Simulation summary

compound; symmetry; system; method; remark; result
In9Co2K; P6/mmm, No. 191; +3% isotropic strain within the (10-10) plane; optB86b-vdW; -; mean density of states in a window of roughly ±0.4 eV centred on E_F 0.414 states/eV per atom
VWNb2O8; C2/m, No. 12; -; PBE; not the ground state; "mean density of states in a window of roughly ±0.4 eV centred on E_F 0.547 states/eV per atom; electron spin polarization in an energy window around E_F 10.65 %; max. atomic spin moment m_s 1.470 Bohr magnetons"
Ta5As6; P63/mcm, No. 193; -; PW91; -; mean density of states in a window of roughly ±0.4 eV centred on E_F 0.495 states/eV per atom
312 MAX phase Ti3C2Ge; -; +1.5% isotropic strain within the (0001) plane; r²SCAN; -; "mean density of states in a window of roughly ±0.4 eV centred on E_F 0.311 states/eV per atom; ΔE vs. the undeformed cell 7.060 meV per atom; average in-plane normal stress (+ tensile, − compressive) 6.056 GPa"
AlAuS2; P4/mmm, No. 123; -; PBEsol; -; mean density of states in a window of roughly ±0.4 eV centred on E_F 0.322 states/eV per atom
Pt7NiGe4Si4; Pm; +1% biaxial strain in the (001) plane; PBE; -; "mean density of states in a window of roughly ±0.4 eV centred on E_F 0.287 states/eV per atom; ΔE vs. the undeformed cell 1.998 meV per atom; average in-plane normal stress (+ tensile, − compressive) 2.083 GPa"
NbTaV2O8; C2/m, No. 12; -1.5% [100] uniaxial strain; PBE; -; "mean density of states in a window of roughly ±0.4 eV centred on E_F 0.520 states/eV per atom; electron spin polarization in an energy window around E_F 87.92 %; max. atomic spin moment m_s 1.679 Bohr magnetons; ΔE vs. the undeformed cell 1.165 meV per atom; longitudinal stress in uniaxial tension (+) or compression (−) -1.954 GPa"
HfNiSi4; P2/c; at 12 GPa; PBEsol; -; mean density of states in a window of roughly ±0.4 eV centred on E_F 0.370 states/eV per atom
NbTaO4; Pmmm, No. 47; +1% [010] uniaxial strain; TPSS; -; mean density of states in a window of roughly ±0.4 eV centred on E_F 0.403 states/eV per atom
AlCuAg2; C2/c, No. 15; -; PBEsol; -; mean density of states in a window of roughly ±0.4 eV centred on E_F 0.269 states/eV per atom
Sn3CuHf5; P63/mcm, No. 193; +2.4% strain along the [0001] axis, no transverse cell relaxation; PBEsol; -; "mean density of states in a window of roughly ±0.4 eV centred on E_F 0.734 states/eV per atom; ΔE vs. the undeformed cell 7.954 meV per atom; longitudinal stress in uniaxial tension (+) or compression (−) 5.312 GPa"
Al6Co2RhRu3; Cm, No. 8; -; PBE; doubtful; mean density of states in a window of roughly ±0.4 eV centred on E_F 0.460 states/eV per atom